Calculated properties

We ran r²SCAN on cubic double perovskite Ba₂ScTaO₆ and found that its incompressibility is 163 GPa.
When tetragonal V₇Os (I4/mmm) is calculated with r²SCAN, the incompressibility is 217 GPa.
We ran r2SCAN+rVV10 on Sr3CuAu2 (Cmcm) and found that its incompressibility is 40 GPa.
We ran r2SCAN+rVV10 on rhombohedral La₇TeI₁₂ (R3̄) and found that its incompressibility is 22 GPa.
We ran r²SCAN on L21 Cu₂ZrIn and found that its incompressibility is 130 GPa.
We ran r²SCAN on trigonal LaPdSbO₆ (P312) and found that its incompressibility is 147 GPa.
When orthorhombic AgZn₂F₅ (Cmcm) is calculated with r2SCAN+rVV10, the incompressibility is 74 GPa.
We ran r²SCAN on cubic Zr₃GaC₄ (Pm3̄m) and found that its incompressibility is 206 GPa.
When orthorhombic RaSr₂₃Zr₄O₃₂ (Cmmm) is calculated with r²SCAN, the incompressibility is 91 GPa.
When triclinic Rb₄B₉S₉ (P1̄) is calculated with r²SCAN, the incompressibility is 15 GPa.
We ran GGA-PBEsol on orthorhombic CuAsTe (Pnma) and found that its incompressibility is 62 GPa.
When tetragonal Ba₈AgTa₇O₁₆N₈ (P4mm) is calculated with r²SCAN, the incompressibility is 141 GPa.